First-principles data

r2SCAN+rVV10//rev-vdW-DF2 predicts that the CH2CCCH2CHC adsorbate on Ir(211) (remark: the same calculation in rev-vdW-DF2 missed its lab check) has a formation energy (against CH4(g) and H2(g)) of 5.25 eV.
transition-state theory on optB88-vdW//r2SCAN+rVV10 predicts that tricarbonyl(2,3-dimethylbutadiene)ruthenium adsorbed on amorphous WO3 with 4.1 OH per nm² (a model of tungsten's native oxide) (1.46 nm² cell) (remark: not checked against measurements; one patch of a glass that a learned potential made) has a Arrhenius activation energy of molecular desorption (250 °C) of 0.89 eV, a log10 of the rate constant of molecular desorption in s⁻¹ (150 °C) of 7.7, a log10 of the rate constant of molecular desorption in s⁻¹ (250 °C) of 9.7, a log10 of the rate constant of molecular desorption in s⁻¹ (350 °C) of 11.1 and a log10 of the rate constant of molecular desorption in s⁻¹ (450 °C) of 12.0.
r²SCAN predicts that Rh (fcc) Σ=3 asymmetric tilt boundary, GB planes (22-1)/(001), rotation axis [1-10] (remark: not checked against measurements) has a work of separation of 3.99 J/m².
r2SCAN+rVV10 gives a periodic stack of TiO2 and GeO2 (100) layers sharing one rutile lattice (alternating 1 and 3 cation layers, stress-free, space group P2/m) (remark: not checked against measurements) a mean bond length of Ti of 1.941 Å, a shortest bond of Ti of 1.925 Å, an effective coordination number of Ti of 6, a largest displacement of Ti from its ideal site of 0.00 Å, a mean bond length of Ge of 1.892 Å and a shortest bond of Ge of 1.883 Å.
rev-vdW-DF2 predicts that hexagonal tantalum diboride has a highest phonon frequency, without LO-TO splitting of 796 cm-1, a zero-point energy of 0.084 eV/atom and a vibrational entropy at 298 K per mole of formula units of 48.9 J/(mol K).
r²SCAN gives grain boundary diffusion of Ge along the Σ5 (210)[001] symmetric tilt grain boundary in fcc Al (remark: this method missed its lab check) an energy of the substitutional Ge above the most stable state of Ge there of 0.00 eV, an energy of the pair of substitutional Ge and a vacancy on Al sites above the most stable state of Ge there of 0.42 eV and an energy of the Ge interstitial or interstitialcy above the most stable state of Ge there of 0.26 eV.
r2SCAN molecular dynamics predicts that one impact of a neutral 14.3 eV Xe atom on pristine platinum (111) surface (incidence angle 45° from the surface normal, impact parameters 0.44 and 1.89 Å to two top-layer Pt atoms, slab at 0 K, depth measured from the topmost host atom, positive inward) (remark: one trajectory, not a mean) has a distance from the projectile to its nearest atom (at 91.1 fs) of 1.98 Å, a distance from the projectile to its nearest atom (at 95.2 fs) of 1.96 Å, a distance from the projectile to its nearest atom (at 142.1 fs) of 3.32 Å, a distance from the projectile to its nearest atom (at 165.1 fs) of 3.54 Å, a distance from the projectile to its nearest atom (at 188 fs) of 3.77 Å and a distance from the projectile to its nearest atom (at 233.9 fs) of 4.47 Å.
CCSD(T)//ωB97X-D3(BJ) gives the gas-phase dissociative ionization e⁻ + P(NH2) → P + NH2⁺ + 2 e⁻ (remark: not checked against measurements; a ground state's spin is unsure) a thermochemical threshold energy at 0 K of 14.12 eV.